| crystal | space group | case | theory | remark | electron work function [eV] |
|---|---|---|---|---|---|
| SnNbS$_2$Se$_2$ | #12 | two-dimensional (2D) nanosheet, N = 2 layers | r2SCAN+D3(BJ) | - | 5.58 |
| Al$_5$Ni$_4$Nb | #123 | (101) face, t$_{film}$ = 8.4 Å | r2SCAN | - | 4.37 |
| Au$_4$HfSc | #12 | (010) face, t$_{film}$ = 7.0 Å | optB88-vdW | - | 4.36 |
| Rh$_5$Hf$_4$Sc | #123 | (101) face, t$_{film}$ = 9.5 Å | r2SCAN | - | 3.75 |
| ZrCuGeAs | P4/nmm | (100) surface, 3.7 Å film | r2SCAN+SOC | doubtful | 4.70 |
| CuAgLa$_2$ | #31 | (100) face, t$_{film}$ = 9.4 Å | r2SCAN | - | 3.11 |
| GaZnIr | #189 | (10$\bar{1}$0) face, t$_{film}$ = 14.4 Å | PBEsol | - | 4.72 |
| Al$_2$Y$_4$O | - | (100)-oriented slab, thickness: approx. 11 Å, indexing: ordered cell | r2SCAN | - | 3.04 |
| Ta2Nb2CN | P3m1 | (11-20) surface, 9.3 Å film | r2SCAN | - | 3.50 |
| Ca2Au6Sb | P-3m1 | (10-10) surface, 5.5 Å film | PBEsol | - | 3.91 |
| ordered ScSe$_{0.5}$S$_{0.5}$ | #194 | (11$\bar{2}$0) face, t$_{film}$ = 3.7 Å | PBEsol | - | 3.87 |
| InZn$_2$Mg$_3$ | - | (110)-oriented slab, thickness: approx. 9 Å, indexing: ordered cell | HSE06 | - | 3.76 |